Calculated properties

compound; space group; case; functional; remark; result
Fe6Zn; I4/mmm; -; r²SCAN; -; V/N 12 Å³/atom
Hf2Sn4Ta2O13; P1; -; HSE; -; calculated VBM–CBM gap 2.2 eV
Sc3Se5; P2; no spin; r2SCAN+rVV10; -; "mass density 4.54 g/cm3; cohesive energy of the solid 5.07 eV atom⁻¹"
Co2Zn3Sb4; P-1; -; r2SCAN+rVV10; -; net magnetization 0.0 μ_B/atom
Y9C; R-3m; -; r²SCAN; the magnetic order is undecided; net magnetization 0.3 μ_B/atom
Rb13Fe17O32; I-4; -; r2SCAN+U; -; E_FM − E_min (minimum over collinear and non-collinear orders) 332 meV per magnetic atom
Li3Mn9O16; C2; -; r2SCAN+U; -; formation energy -2.0 eV atom⁻¹
ordered Hg0.5Zn0.5O; R-3m; (01-12) surface; r²SCAN; -; γ_surf 0.4 J/m²